First-principles data

When the BaGa₂Sb₂ (3 0 1) surface (No. 62) is calculated with r2SCAN+rVV10, the surface energy per unit area is 0.74 J/m2.
We ran r2SCAN+rVV10 on the LaNiSb₂ (1 0 1) surface (No. 129) (no spin) and found that its surface energy per unit area is 0.93 J/m2.
When the La₂Cu₂Al (1 1 2) surface (No. 71) is calculated with r2SCAN+rVV10, the surface energy per unit area is 1.13 J/m2.
When the (11-1) surface of CrSn7O16 (Immm) is calculated with r2SCAN (remark: may be polar), the surface energy per unit area is 1.37 J/m2.
When the Y₃Pt₄Ga₇ (1 1 2) surface (No. 12) is calculated with r2SCAN+rVV10, the surface energy per unit area is 1.36 J/m2.
We ran r2SCAN on the Cu₂HgSiTeS₃ (1 1 1̄) surface (No. 8) and found that its surface energy per unit area is 0.33 J/m2.
We ran r2SCAN+rVV10 on the Li₂TeS₃ (0 1 1) surface (No. 14) and found that its surface energy per unit area is 0.33 J/m2.
We ran r2SCAN on the Ca₃₂Ti₇WN₃₂ (1 1̄ 1) surface (No. 1) (remark: may be polar) and found that its surface energy per unit area is 1.04 J/m2.
When the Hf₄NbN₅ (011̄2) surface (No. 166) is calculated with r2SCAN, the surface energy per unit area is 1.82 J/m2.
When the MnFeAs (112̄1) surface (No. 189) is calculated with r2SCAN, the surface energy per unit area is 0.90 J/m2.
When the Fe₆Ga (101̄4) surface (No. 166) is calculated with r2SCAN, the surface energy per unit area is 2.32 J/m2.
When the As₄S₄ (1 0 1) surface (No. 15) is calculated with r2SCAN+rVV10, the surface energy per unit area is 0.18 J/m2.
We ran r2SCAN on the (110) surface of W31Sn (Fm-3m) and found that its surface energy per unit area is 3.35 J/m2.
We ran r2SCAN on the Ba₃MoN₃ (101̄1) surface (No. 176) and found that its surface energy per unit area is 0.63 J/m2.
When the ScHf (101̄3) surface (No. 187) is calculated with PBEsol, the surface energy per unit area is 1.73 J/m2.
When the pyrochlore Y₂Ru₂O₇ (1 1 0) surface is calculated with r2SCAN, the surface energy per unit area is 1.48 J/m2.
When the LaCuAl₃ (1 1 0) surface (No. 107) is calculated with r2SCAN, the surface energy per unit area is 1.40 J/m2.
We ran r2SCAN on the Hf₄GaC₂ (0 1 1) surface (No. 63) and found that its surface energy per unit area is 2.34 J/m2.
We ran r2SCAN on the ThPb₃ (1 0 0) surface (No. 221) and found that its surface energy per unit area is 0.58 J/m2.
When the (10-10) surface of Ca2MnF6 (P-3m1) is calculated with r2SCAN+U, the surface energy per unit area is 0.64 J/m2.
We ran r2SCAN+rVV10 on the AgCu₂GeTe₄ (1 0 3) surface (No. 121) and found that its surface energy per unit area is 0.53 J/m2.
When the (001) surface of KSH (P21/m) is calculated with r2SCAN+rVV10, the surface energy per unit area is 0.20 J/m2.
We ran r2SCAN on the La₃CoGe₃ (2 0 1̄) surface (No. 12) and found that its surface energy per unit area is 0.60 J/m2.
We ran r2SCAN on the NaAg₈Al₄ (1 1 1) surface (No. 139) and found that its surface energy per unit area is 0.99 J/m2.
When the V₂FeSi (0 1 3) surface (No. 40) is calculated with r2SCAN, the surface energy per unit area is 2.59 J/m2.
We ran PBEsol on the SrCaCrNbO₆ (0 0 1) surface (No. 7) and found that its surface energy per unit area is 1.26 J/m2.
We ran r2SCAN on the tetragonal Ba₂CoSi₂O₇ (1 0 1) surface and found that its surface energy per unit area is 0.87 J/m2.
When the Pb₄CrSn₁₁Te₁₆ (3 1 0) surface (No. 139) is calculated with r2SCAN+rVV10, the surface energy per unit area is 0.37 J/m2.
When the (112) surface of Zr3Ag4 (I4/mmm) is calculated with r2SCAN, the surface energy per unit area is 1.57 J/m2.
When the (100) surface of Cd4TeSe3 (Pmm2) is calculated with r2SCAN, the surface energy per unit area is 0.33 J/m2.
When the ThZn₂ (101̄1) surface (No. 191) is calculated with r2SCAN+rVV10, the surface energy per unit area is 1.31 J/m2.
When the Zr₄Al₃Ge (1 1 1) surface (No. 25) is calculated with r2SCAN, the surface energy per unit area is 1.72 J/m2.